Relaxed structures from a DFT study of Ga on Si's site next to interstitial C in SiC (P63mc)

They can include metastable forms and reference structures, such as a clean host or a free molecule. Learned potentials proposed many of the starting structures, and made any amorphous part.

A periodic cell (C201GaSi199, charge +1), relaxed in r2SCAN:
401
Lattice="15.3893 0 0 -7.6947 13.3275 0 0 0 20.1545" pbc="T T T"
C 6.16 0.001 1.887
C 9.238 0.003 1.889
C -1.528 2.672 1.884
C 1.563 2.672 1.858
C 4.629 2.669 1.879
C 7.701 2.668 1.888
C 10.77 2.671 1.875
C 0.018 5.349 1.858
C 3.084 5.335 1.882
C 6.16 5.334 1.887
C 9.235 5.334 1.886
C 12.3 5.346 1.858
C -4.617 8 1.887
C -1.539 8.003 1.881
C 1.548 8.006 1.879
C 4.621 7.999 1.887
C 7.697 7.998 1.888
C -6.153 10.661 1.887
C -3.076 10.664 1.887
C 0.003 10.666 1.887
C 3.083 10.666 1.888
C 6.159 10.662 1.886
C -4.612 13.325 1.881
C 4.621 13.323 1.875
C 7.702 13.311 1.858
Si 0.047 1.754 2.435
Si -1.535 4.495 2.435
Si 3.098 1.774 2.501
Si 6.163 1.778 2.514
Si 9.236 1.779 2.515
Si 12.295 1.768 2.471
Si 1.547 4.447 2.502
Si 4.622 4.444 2.514
Si 7.697 4.445 2.517
Si 10.773 4.448 2.505
Si -3.078 7.117 2.511
Si 0.008 7.128 2.501
Si 3.082 7.112 2.514
Si 6.158 7.11 2.518
Si 9.235 7.111 2.517
Si -4.614 9.776 2.516
Si -1.537 9.778 2.515
Si 1.543 9.78 2.514
Si 4.62 9.775 2.517
Si 7.698 9.774 2.517
Si -6.148 12.435 2.511
Si -3.073 12.439 2.515
Si 0.003 12.441 2.517
Si 3.08 12.44 2.515
Si 6.161 12.437 2.505
C 0.071 1.746 4.314
C -1.531 4.521 4.314
C 3.107 1.77 4.388
C 6.17 1.776 4.409
C 9.249 1.782 4.417
C 12.324 1.785 4.377
C 1.541 4.444 4.402
C 4.621 4.443 4.411
C 7.698 4.444 4.415
C 10.776 4.448 4.408
C -3.077 7.111 4.415
C 0.008 7.137 4.388
C 3.08 7.112 4.411
C 6.157 7.109 4.415
C 9.235 7.11 4.415
C -4.614 9.775 4.414
C -1.537 9.779 4.412
C 1.545 9.786 4.409
C 4.619 9.776 4.415
C 7.697 9.775 4.415
C -6.153 12.439 4.415
C -3.072 12.438 4.412
C 0.007 12.444 4.414
C 6.162 12.44 4.408
C 3.09 12.451 4.417
Si -1.469 2.706 4.604
Si 3.087 -0.001 5.034
Si 6.16 0.001 5.036
Si 9.239 0.003 5.039
Si 12.328 0.002 5.029
Si 1.583 2.659 5.009
Si 4.633 2.664 5.03
Si 7.701 2.667 5.035
Si 10.782 2.679 5.029
Si -3.081 5.335 5.022
Si 3.082 5.334 5.034
Si 6.157 5.332 5.037
Si 9.231 5.335 5.036
Si 0.016 5.373 5.009
Si -4.617 8.001 5.035
Si -1.535 8.005 5.034
Si 1.546 8.012 5.03
Si 4.618 7.997 5.037
Si 7.695 7.997 5.037
Si -6.153 10.66 5.035
Si -3.075 10.664 5.037
Si 0.003 10.666 5.036
Si 3.082 10.667 5.035
Si 6.158 10.658 5.036
Si -7.693 13.323 5.022
C -1.216 2.852 6.377
C 15.378 0.006 6.933
C 1.652 2.595 6.87
C 4.643 2.659 6.921
C 7.686 2.661 6.926
C 10.732 2.66 6.935
C 3.073 5.329 6.924
C 6.154 5.33 6.927
C 9.229 5.331 6.93
C 12.31 5.319 6.933
C -0.005 5.465 6.87
C -4.619 8 6.926
C -1.552 8.011 6.926
C 1.547 8.023 6.921
C 4.615 7.996 6.927
C 7.693 7.996 6.928
C -6.154 10.659 6.926
C -3.079 10.662 6.927
C -0.003 10.664 6.926
C 3.069 10.657 6.926
C 6.153 10.659 6.93
C -4.612 13.31 6.926
C -1.539 13.324 6.926
C 1.534 13.325 6.931
C 4.591 13.296 6.935
C 13.496 2.461 7.349
Si 3.112 3.538 7.545
Si 1.542 6.258 7.545
Si 1.559 0.879 7.565
Si 4.619 0.883 7.557
Si 7.687 0.885 7.562
Si 10.751 0.876 7.581
Si 6.157 3.553 7.559
Si 9.19 3.556 7.566
Ga 0.225 3.684 7.632
Si -1.537 6.242 7.565
Si 4.612 6.217 7.557
Si 7.687 6.222 7.56
Si 10.759 6.237 7.563
Si -3.081 8.893 7.56
Si -0.004 8.89 7.557
Si 3.077 8.887 7.559
Si 6.153 8.878 7.56
Si 9.23 8.883 7.561
Si -4.611 11.545 7.56
Si -1.542 11.549 7.559
Si 1.531 11.546 7.562
Si 4.596 11.513 7.566
Si 7.703 11.53 7.563
Si 13.817 0.653 7.708
Si 12.09 3.644 7.708
C 3.065 3.546 9.448
C 1.525 6.214 9.448
C 13.845 0.838 9.545
C 1.532 0.883 9.463
C 4.613 0.885 9.453
C 7.689 0.886 9.457
C 10.769 0.887 9.473
C 6.147 3.552 9.455
C 9.218 3.551 9.462
C 12.265 3.575 9.545
C -1.547 6.217 9.463
C 4.609 6.216 9.452
C 7.688 6.218 9.455
C 10.765 6.223 9.459
C -3.082 8.885 9.456
C -0.005 8.884 9.453
C 3.071 8.879 9.455
C 6.151 8.881 9.455
C 9.229 8.883 9.455
C -4.62 11.547 9.456
C -1.543 11.549 9.454
C 1.534 11.548 9.457
C 4.606 11.539 9.462
C 7.693 11.542 9.459
C -0.02 3.543 9.573
Si 1.533 2.656 10.11
Si 4.607 2.662 10.079
Si 7.678 2.662 10.086
Si 10.734 2.656 10.126
Si 13.838 2.659 10.125
Si -0.012 5.332 10.11
Si 3.068 5.326 10.073
Si 6.148 5.329 10.079
Si 9.223 5.333 10.085
Si -3.089 5.361 10.122
Si -1.543 7.999 10.083
Si 1.531 7.991 10.079
Si 4.61 7.991 10.079
Si 7.69 7.994 10.081
Si 10.768 8.002 10.083
Si -3.08 10.661 10.081
Si -0.006 10.659 10.08
Si 3.066 10.651 10.086
Si 6.151 10.653 10.085
Si 9.235 10.656 10.083
Si -7.675 13.304 10.122
Si -4.617 13.324 10.083
Si -1.545 13.324 10.08
Si 1.526 13.321 10.088
Si 4.589 13.3 10.126
C 1.541 2.657 11.991
C 4.611 2.663 11.967
C 7.687 2.662 11.972
C 10.757 2.659 11.997
C 13.834 2.656 11.999
C -0.006 5.338 11.991
C 3.071 5.328 11.964
C 6.151 5.329 11.966
C 9.229 5.33 11.971
C 12.305 5.339 11.994
C -1.543 7.997 11.972
C 1.533 7.994 11.967
C 4.612 7.994 11.966
C 7.691 7.995 11.968
C 10.769 7.996 11.97
C -3.081 10.661 11.969
C -0.005 10.66 11.968
C 3.071 10.658 11.972
C 6.152 10.659 11.971
C 9.231 10.66 11.97
C -4.619 13.324 11.972
C -1.543 13.325 11.968
C 1.531 13.324 11.975
C 4.603 13.318 11.997
C 7.698 13.319 11.994
Si -0.002 1.773 12.616
Si 3.079 1.772 12.609
Si 6.149 1.774 12.6
Si 9.218 1.77 12.614
Si 12.298 1.77 12.624
Si -1.544 4.443 12.616
Si 1.536 4.441 12.606
Si 4.611 4.44 12.597
Si 7.688 4.441 12.601
Si 10.764 4.444 12.613
Si -3.081 7.116 12.612
Si -0.004 7.112 12.609
Si 3.073 7.105 12.597
Si 6.151 7.106 12.598
Si 9.229 7.108 12.601
Si -4.619 9.773 12.601
Si -1.543 9.774 12.601
Si 1.533 9.769 12.6
Si 4.611 9.769 12.601
Si 7.692 9.77 12.601
Si -6.151 12.433 12.612
Si -3.08 12.436 12.601
Si -0.008 12.435 12.602
Si 3.064 12.43 12.614
Si 6.152 12.431 12.613
C -0.003 1.775 14.504
C 3.079 1.774 14.5
C 6.153 1.775 14.494
C 9.227 1.773 14.503
C 12.304 1.773 14.509
C -1.542 4.442 14.504
C 1.537 4.442 14.498
C 4.614 4.441 14.491
C 7.691 4.441 14.494
C 10.768 4.442 14.502
C -3.08 7.111 14.502
C -0.003 7.111 14.5
C 3.075 7.107 14.491
C 6.153 7.107 14.492
C 9.231 7.108 14.494
C -4.618 9.773 14.494
C -1.541 9.774 14.494
C 1.535 9.772 14.494
C 4.613 9.772 14.494
C 7.693 9.772 14.494
C -6.154 12.436 14.502
C -3.079 12.437 14.494
C -0.004 12.437 14.495
C 3.071 12.435 14.503
C 6.153 12.436 14.502
Si 6.153 -0.001 15.118
Si 1.54 2.665 15.119
Si 4.616 2.665 15.117
Si 7.689 2.665 15.119
Si 10.766 2.664 15.124
Si 13.847 2.664 15.123
Si -0.001 5.333 15.119
Si 3.077 5.331 15.115
Si 6.153 5.33 15.115
Si 9.228 5.331 15.118
Si 12.308 5.333 15.121
Si -1.541 8 15.12
Si 1.538 7.997 15.117
Si 4.614 7.995 15.115
Si 7.692 7.995 15.116
Si 10.769 7.998 15.118
Si -3.079 10.662 15.117
Si -0.003 10.661 15.118
Si 3.074 10.658 15.119
Si 6.153 10.658 15.118
Si 9.233 10.659 15.118
Si -4.615 13.325 15.12
Si 1.533 13.324 15.123
Si 4.612 13.323 15.124
Si 7.694 13.324 15.121
C 3.08 -0.001 17.006
C 6.156 0 17.006
C 9.232 -0.001 17.009
C -1.54 2.666 17.007
C 1.541 2.666 17.005
C 4.619 2.666 17.004
C 7.693 2.666 17.006
C 10.77 2.666 17.009
C -3.08 5.333 17.007
C 0.001 5.333 17.005
C 3.08 5.333 17.001
C 6.155 5.331 17.004
C 9.231 5.332 17.004
C -4.619 7.998 17.005
C -1.539 7.999 17.006
C 1.54 7.999 17.004
C 4.617 7.996 17.004
C 7.694 7.996 17.005
C -6.155 10.66 17.005
C -3.078 10.662 17.005
C 0 10.663 17.006
C 3.077 10.661 17.006
C 6.155 10.66 17.004
C -7.694 13.325 17.007
C 4.615 13.326 17.009
Si 1.542 0.888 17.63
Si 4.618 0.889 17.634
Si 7.694 0.889 17.636
Si 10.77 0.888 17.635
Si 13.85 0.888 17.631
Si 0.002 3.555 17.628
Si 3.082 3.557 17.628
Si 6.156 3.556 17.634
Si 9.231 3.556 17.633
Si 12.31 3.555 17.631
Si -1.539 6.223 17.63
Si 1.543 6.222 17.628
Si 4.618 6.221 17.633
Si 7.693 6.22 17.634
Si 10.768 6.223 17.63
Si -3.079 8.886 17.634
Si 0.001 8.887 17.634
Si 3.079 8.885 17.634
Si 6.155 8.884 17.634
Si 9.232 8.885 17.635
Si -4.617 11.549 17.634
Si 1.539 11.55 17.636
Si 4.617 11.548 17.633
Si 7.695 11.546 17.63
Si -1.539 11.551 17.635
C 1.543 0.888 19.522
C 4.62 0.89 19.529
C 7.697 0.89 19.532
C 10.774 0.89 19.529
C 13.853 0.889 19.526
C 0.005 3.557 19.523
C 3.087 3.559 19.52
C 6.16 3.557 19.529
C 9.233 3.558 19.528
C 12.313 3.557 19.526
C -1.537 6.224 19.522
C 1.548 6.226 19.52
C 4.621 6.222 19.529
C 7.695 6.222 19.53
C 10.768 6.225 19.522
C -3.078 8.887 19.528
C 0.002 8.888 19.529
C 3.082 8.888 19.529
C 6.157 8.885 19.53
C 9.234 8.885 19.53
C -4.616 11.55 19.528
C 4.619 11.549 19.528
C 7.696 11.544 19.522
C -1.538 11.552 19.53
C 1.541 11.552 19.532
Si -1.535 2.668 20.133
Si 1.552 2.67 20.129
Si 4.624 2.668 20.146
Si 10.77 2.669 20.14
Si -3.084 5.341 20.129
Si 0.01 5.341 20.129
Si 3.084 5.335 20.146
Si 9.233 5.334 20.149
Si -4.617 8 20.15
Si -1.539 8.001 20.146
Si 1.544 8.002 20.146
Si -6.154 10.661 20.15
Si 6.158 10.66 20.149
Si -7.69 13.318 20.129
Si -4.613 13.326 20.146
Si 4.618 13.324 20.14
Si 6.158 0.001 20.152
Si 9.235 0.001 20.152
Si 7.697 2.667 20.151
Si 6.158 5.333 20.151
Si 4.619 7.998 20.151
Si 7.696 7.997 20.152
Si -3.076 10.663 20.151
Si 0.001 10.664 20.152
Si 3.08 10.664 20.151

A periodic cell (C201GaSi199, net moment 1 μB), relaxed in r2SCAN:
401
Lattice="15.3893 0 0 -7.6947 13.3275 0 0 0 20.1545" pbc="T T T"
Si -0.002 0.001 -0.002
Si 6.157 0.001 -0.002
Si 9.234 0.002 0
Si 12.31 0.002 0
Si -1.54 2.667 0
Si 7.696 2.667 0
Si 10.772 2.667 0
Si -3.079 5.332 0
Si -0.001 5.331 -0.001
Si 3.078 5.33 -0.001
Si 6.156 5.331 -0.001
Si 9.234 5.332 0
Si -4.617 7.996 -0.001
Si -1.539 7.996 -0.002
Si 1.539 7.996 -0.001
Si 4.616 7.996 -0.001
Si 7.694 7.996 -0.002
Si 3.078 10.663 -0.001
C 3.078 0.003 1.885
C 6.158 0.001 1.886
C 9.234 0.002 1.888
C 12.31 0.002 1.888
C 15.387 0.001 1.886
C -1.541 2.667 1.889
C 1.536 2.668 1.885
C 4.619 2.668 1.885
C 7.696 2.667 1.889
C 10.772 2.667 1.889
C -3.079 5.333 1.889
C -0.002 5.332 1.887
C 3.078 5.331 1.886
C 6.157 5.332 1.887
C 9.234 5.333 1.889
C -4.617 7.997 1.887
C -1.539 7.996 1.886
C 1.539 7.996 1.886
C 4.616 7.996 1.886
C 7.694 7.996 1.886
C -6.157 10.663 1.885
C -3.077 10.663 1.885
C 0.002 10.663 1.884
C 3.078 10.663 1.886
C 6.153 10.663 1.884
Si -0.002 1.778 2.518
Si 3.078 1.783 2.51
Si 6.157 1.778 2.518
Si 9.234 1.778 2.519
Si 12.311 1.778 2.519
Si -1.54 4.444 2.519
Si 1.538 4.445 2.516
Si 4.617 4.445 2.516
Si 7.695 4.444 2.519
Si 10.772 4.444 2.52
Si -3.078 7.11 2.519
Si 0 7.108 2.517
Si 3.078 7.107 2.517
Si 6.155 7.108 2.517
Si 9.233 7.11 2.519
Si -4.617 9.774 2.512
Si -1.535 9.773 2.511
Si 1.54 9.773 2.515
Si 4.615 9.773 2.515
Si 7.69 9.773 2.511
Si -6.158 12.442 2.512
Si -3.077 12.442 2.512
Si 0.002 12.439 2.516
Si 3.078 12.439 2.518
Si 6.153 12.439 2.516
C -0.002 1.778 4.413
C 3.078 1.791 4.399
C 6.157 1.778 4.413
C 9.234 1.778 4.415
C 12.31 1.778 4.415
C -1.54 4.445 4.415
C 1.537 4.447 4.409
C 4.618 4.447 4.409
C 7.696 4.445 4.415
C 10.772 4.446 4.416
C -3.078 7.112 4.416
C 0 7.109 4.412
C 3.078 7.107 4.411
C 6.155 7.109 4.412
C 9.233 7.112 4.416
C -4.617 9.775 4.406
C -1.531 9.772 4.402
C 1.541 9.771 4.408
C 4.614 9.771 4.408
C 7.686 9.772 4.402
C -6.157 12.443 4.406
C -3.077 12.443 4.406
C 0.004 12.438 4.409
C 3.078 12.438 4.412
C 6.151 12.438 4.409
Si 3.078 0.022 5.013
Si 9.235 0 5.036
Si 12.309 0 5.036
Si -1.54 2.667 5.038
Si 1.537 2.672 5.031
Si 4.619 2.672 5.031
Si 7.696 2.667 5.038
Si 10.772 2.668 5.038
Si -3.078 5.334 5.038
Si 0 5.333 5.035
Si 3.078 5.331 5.035
Si 6.155 5.333 5.035
Si 9.234 5.334 5.038
Si -4.617 8.002 5.038
Si -1.535 7.999 5.034
Si 1.54 7.995 5.034
Si 4.615 7.995 5.034
Si 7.691 7.999 5.034
Si -3.068 10.66 5.011
Si 0.007 10.661 5.031
Si 3.078 10.659 5.032
Si 6.148 10.661 5.031
Si 9.223 10.66 5.011
Si -1.534 13.326 5.033
Si 7.689 13.326 5.033
C 3.078 0.046 6.893
C 9.238 0 6.925
C 12.307 0 6.925
C -1.542 2.669 6.927
C 1.533 2.676 6.914
C 4.622 2.676 6.914
C 7.697 2.669 6.927
C 10.772 2.67 6.927
C -3.079 5.338 6.928
C -0.001 5.336 6.924
C 3.078 5.329 6.924
C 6.157 5.336 6.924
C 9.234 5.338 6.928
C -4.617 8.005 6.935
C -1.534 8.001 6.925
C 1.542 7.993 6.924
C 4.613 7.993 6.924
C 7.689 8.001 6.925
C -3.062 10.656 6.896
C 0.013 10.657 6.918
C 3.078 10.657 6.919
C 6.142 10.657 6.918
C 9.217 10.656 6.896
C -1.527 13.323 6.92
C 7.682 13.323 6.92
Si -4.617 11.602 7.413
Si 1.516 0.9 7.549
Si 4.639 0.9 7.549
Si -3.069 8.892 7.549
Si 9.224 8.892 7.549
Si 7.703 0.891 7.558
Si 10.772 0.893 7.557
Si 13.841 0.891 7.558
Si 3.078 3.55 7.552
Si -0.003 3.56 7.555
Si 6.158 3.56 7.555
Si 9.235 3.56 7.558
Si 12.31 3.56 7.558
Si -1.537 6.223 7.555
Si 1.541 6.217 7.556
Si 4.615 6.217 7.556
Si 7.692 6.223 7.555
Si 10.772 6.227 7.56
Si 0.01 8.884 7.555
Si 3.078 8.882 7.556
Si 6.145 8.884 7.555
Si -1.513 11.549 7.559
Si 1.549 11.549 7.555
Si 4.606 11.549 7.555
Si 7.668 11.55 7.559
C -5.259 11.609 9.277
C -3.975 11.609 9.277
C 1.417 0.948 9.41
C 4.738 0.948 9.41
C 7.731 0.902 9.453
C 10.772 0.902 9.453
C 13.814 0.902 9.453
C 3.078 3.541 9.451
C -0.017 3.576 9.452
C 6.172 3.576 9.452
C 9.24 3.57 9.453
C 12.305 3.57 9.453
C -1.535 6.22 9.452
C 1.542 6.211 9.453
C 4.613 6.211 9.453
C 7.69 6.221 9.452
C 10.772 6.246 9.455
C -3.045 8.882 9.454
C 0.022 8.877 9.455
C 3.078 8.879 9.454
C 6.133 8.877 9.455
C 9.2 8.882 9.454
C -1.366 11.552 9.46
C 1.585 11.556 9.451
C 4.57 11.556 9.451
C 7.522 11.552 9.46
Si 6.204 0.012 10.072
Si 9.251 0.005 10.077
Si 12.293 0.005 10.077
Si 15.34 0.012 10.072
Ga 3.078 0.195 10.138
Si 1.51 2.68 10.07
Si 4.645 2.68 10.07
Si 7.705 2.676 10.075
Si 10.772 2.676 10.076
Si 13.839 2.676 10.075
Si -3.081 5.344 10.077
Si -0.002 5.334 10.077
Si 3.078 5.317 10.076
Si 6.157 5.334 10.077
Si 9.236 5.344 10.077
Si -4.617 8.025 10.082
Si -1.512 7.979 10.079
Si 1.55 7.982 10.079
Si 4.606 7.982 10.079
Si 7.667 7.979 10.079
Si -2.782 10.595 10.144
Si 8.937 10.595 10.144
Si 0.098 10.654 10.086
Si 3.078 10.656 10.081
Si 6.058 10.654 10.086
C 6.166 -0.001 11.967
C 9.239 0 11.968
C 12.306 0 11.968
C 15.379 -0.001 11.967
C 1.538 2.66 11.967
C 4.618 2.66 11.967
C 7.698 2.668 11.966
C 10.772 2.67 11.966
C 13.847 2.668 11.966
C -3.079 5.337 11.966
C 0.001 5.329 11.968
C 3.078 5.322 11.967
C 6.154 5.329 11.968
C 9.234 5.337 11.966
C -4.617 8.005 11.965
C -1.53 7.994 11.971
C 1.543 7.989 11.971
C 4.612 7.989 11.971
C 7.685 7.994 11.971
C -3.047 10.66 11.987
C 0.022 10.654 11.978
C 3.078 10.656 11.973
C 6.133 10.654 11.978
C 9.202 10.66 11.987
C -4.617 13.314 12.084
Si -0.004 1.776 12.597
Si 3.078 1.774 12.625
Si 6.159 1.776 12.597
Si 9.235 1.778 12.596
Si 12.309 1.778 12.596
Si -1.54 4.443 12.597
Si 1.539 4.435 12.598
Si 4.617 4.435 12.598
Si 7.695 4.443 12.597
Si 10.772 4.446 12.596
Si -3.075 7.111 12.598
Si 0.006 7.101 12.603
Si 3.078 7.097 12.601
Si 6.149 7.101 12.603
Si 9.231 7.111 12.598
Si -4.617 9.778 12.584
Si -1.51 9.763 12.624
Si 1.549 9.764 12.611
Si 4.606 9.764 12.611
Si 7.666 9.763 12.624
Si -6.166 12.447 12.617
Si -3.068 12.447 12.617
Si 0.008 12.438 12.601
Si 3.078 12.436 12.601
Si 6.147 12.438 12.601
C -0.002 1.776 14.495
C 3.078 1.786 14.514
C 6.157 1.776 14.495
C 9.234 1.777 14.493
C 12.31 1.777 14.493
C -1.54 4.443 14.493
C 1.538 4.441 14.495
C 4.618 4.441 14.495
C 7.695 4.443 14.493
C 10.772 4.444 14.492
C -3.078 7.111 14.492
C 0.002 7.105 14.497
C 3.078 7.103 14.497
C 6.154 7.105 14.497
C 9.233 7.111 14.492
C -4.617 9.781 14.484
C -1.531 9.769 14.508
C 1.543 9.768 14.503
C 4.612 9.768 14.503
C 7.686 9.769 14.508
C -6.168 12.435 14.51
C -3.066 12.435 14.51
C 0.004 12.437 14.497
C 3.078 12.436 14.497
C 6.151 12.437 14.497
Si 6.161 -0.001 15.123
Si 9.235 0 15.118
Si 12.309 0 15.118
Si 15.384 -0.001 15.123
Si -1.54 2.665 15.116
Si 1.537 2.666 15.123
Si 4.619 2.666 15.123
Si 7.695 2.665 15.116
Si 10.772 2.666 15.115
Si -3.078 5.332 15.115
Si 0 5.328 15.118
Si 3.078 5.326 15.118
Si 6.155 5.328 15.118
Si 9.234 5.332 15.115
Si -4.617 8.001 15.113
Si -1.536 7.992 15.122
Si 1.541 7.992 15.122
Si 4.614 7.992 15.122
Si 7.691 7.992 15.122
Si -3.074 10.662 15.122
Si 0.007 10.662 15.124
Si 3.078 10.66 15.124
Si 6.148 10.662 15.124
Si 9.23 10.662 15.122
Si -4.617 13.326 15.118
C 3.078 -0.001 17.008
C 6.159 0.001 17.01
C 9.234 0.001 17.007
C 12.31 0.001 17.007
C 15.386 0.001 17.01
C -1.541 2.666 17.006
C 1.536 2.666 17.01
C 4.619 2.666 17.01
C 7.696 2.666 17.006
C 10.772 2.667 17.005
C -3.078 5.332 17.004
C -0.001 5.33 17.006
C 3.078 5.329 17.007
C 6.156 5.33 17.006
C 9.234 5.332 17.004
C -4.617 7.998 17.003
C -1.539 7.995 17.009
C 1.539 7.994 17.009
C 4.616 7.994 17.009
C 7.694 7.995 17.009
C -3.078 10.659 17.009
C 0.002 10.662 17.01
C 3.078 10.662 17.01
C 6.153 10.662 17.01
C 9.233 10.659 17.009
Si 1.538 0.888 17.637
Si 4.617 0.888 17.637
Si 7.696 0.89 17.638
Si 10.772 0.89 17.636
Si 13.848 0.89 17.638
Si -0.002 3.554 17.638
Si 3.078 3.552 17.637
Si 6.157 3.554 17.638
Si 9.234 3.555 17.635
Si 12.311 3.555 17.635
Si -1.539 6.218 17.637
Si 1.539 6.217 17.637
Si 4.617 6.217 17.637
Si 7.694 6.218 17.637
Si 10.772 6.22 17.634
Si -3.078 8.884 17.637
Si 0.001 8.884 17.638
Si 3.078 8.884 17.638
Si 6.154 8.884 17.638
Si 9.233 8.884 17.637
Si -4.617 11.55 17.637
Si -1.538 11.551 17.637
Si 1.54 11.552 17.639
Si 4.615 11.552 17.639
Si 7.693 11.551 17.637
C 1.538 0.889 19.531
C 4.617 0.889 19.531
C 7.696 0.89 19.532
C 10.772 0.89 19.531
C 13.849 0.89 19.532
C -0.002 3.555 19.532
C 3.078 3.554 19.531
C 6.157 3.555 19.532
C 9.234 3.555 19.531
C 12.311 3.555 19.531
C -1.54 6.219 19.531
C 1.538 6.218 19.531
C 4.617 6.218 19.531
C 7.695 6.219 19.531
C 10.772 6.22 19.53
C -3.078 8.884 19.531
C 0 8.885 19.531
C 3.078 8.885 19.532
C 6.155 8.885 19.531
C 9.233 8.884 19.531
C -4.617 11.55 19.531
C -1.539 11.551 19.531
C 1.539 11.552 19.532
C 4.616 11.552 19.532
C 7.694 11.551 19.531
Si 3.078 0.001 20.152
Si 1.537 2.666 20.152
Si 4.618 2.666 20.152
Si -6.156 10.662 20.152
Si -3.078 10.662 20.152
Si 0.001 10.663 20.152
Si 6.154 10.663 20.152
